Calculations on the Cu_6 cluster on NH2/H-terminated Si(100)-(2×1) (one NH2 and one H per dimer, all NH2 on the same side of the dimer row) (before reaction with the surface) with rev-vdW-DF2 (remark: the same calculation in r2SCAN+rVV10 missed its lab check; an atom lies within the surface; a larger cell may hold a lower, longer shape; rests on an intact structure that is metastable against reacting with the surface; the flat form isn't level) yield an energy of the heaped or upright form less the flat-lying form of -0.45 eV. With r²SCAN ΔSCF, we obtain for an O atom (neighbours In at 2.03 Å (which has 5 O), In at 2.15 Å (5 O), In at 2.28 Å (6 O)) in a-InGaZnO4 (cooling rate 270 K/ps) (defect-free, melt-quenched sample 8) (remark: not checked against measurements; a learned potential made the glass) an oxygen 1s core-level binding energy minus its mean value in the film without defects of -0.20 eV. Calculations on the gas-phase dissociative ionization e⁻ + GaH(NMe2) → Ga(NMe2)⁺ + H + 2 e⁻ with CCSD(T)//ωB97X-D3(BJ) (remark: not checked against measurements) yield an Eth (thermochemical, 0 K) of 8.83 eV. With optB88-vdW//rev-vdW-DF2, we obtain for the reaction Rh(acac)3* + O* → Rh(CH3C(O)CHC(CH2)O)(acac)2* + OH* on Rh(211) (acac: acetylacetonate) (remark: this method puts whole depositions too far uphill) a reaction energy with each species adsorbed separately of -1.78 eV. Calculations on a twofold-coordinated N with a dangling bond (bonded to two Si) near the Si3N4/Si(001) interface (0.0 Å into the Si from interface 2, total charge +1, reaction: among the atoms of N-H + H in a bond of the channel, a step that breaks Si-H and Si-H and forms Si-Si and N-H) with r²SCAN + harmonic transition-state theory (remark: one path at one site in one model; a more direct path may be much lower; only H's modes are counted; no tunnelling; the same calculation in HSE06 missed its lab check) yield a deuterium kinetic isotope effect (kH/kD) for the backward reaction at 125 °C of 5.1 and a deuterium kinetic isotope effect (kH/kD) for the backward reaction at 400 °C of 2.7. Calculations on an In atom (bonded to 6 O at 2.09 to 2.25 Å) in amorphous In2O3 (defect-free, quenched sample 3) with LAK on r²SCAN geometries (remark: such values missed their lab check, which had only other elements; a learned potential made the glass; the sign means little, as η is near 1) yield a ¹¹⁵In NQCC (C_Q) of 208 MHz. With r²SCAN+rVV10 on rescaled rev-vdW-DF2 geometries, we obtain for one N atom filling a single Si vacancy in the uppermost plane of the Ni/Si-terminated NiSi (111) facet (shortest axis b, longest axis c, nitrogen relaxes out of the lattice site) (remark: the same calculation in rev-vdW-DF2 missed its lab check on pure metals) a substitutional incorporation energy (N source: gaseous NH3 minus 3/2 H2, Si sink: crystalline Si) of 1.50 eV and an energy of the impurity at this site relative to the same kind of site 4.9 Å deep (negative means more stable here) of -2.54 eV. Calculations on Sn incorporated on the B sublattice (Sn_B) in cubic BAs (#216) (q = +1, n_def = 1 × 10²⁰ cm⁻³, no scattering by free carriers) with r²SCAN + T-matrix and Boltzmann transport (remark: this method missed its lab check on dopants that give free carriers) yield a mean phonon-defect scattering rate at 1.5 THz (mass perturbation only) of 0.60 ns⁻¹, a mean phonon-defect scattering rate at 2 THz (mass perturbation only) of 2.5 ns⁻¹, a mean phonon-defect scattering rate at 3 THz (mass perturbation only) of 35 ns⁻¹, a mean phonon-defect scattering rate at 4 THz (mass perturbation only) of 130 ns⁻¹, a mean phonon-defect scattering rate at 6 THz (mass perturbation only) of 36 ns⁻¹ and a mean phonon-defect scattering rate at 8 THz (mass perturbation only) of 50 ns⁻¹.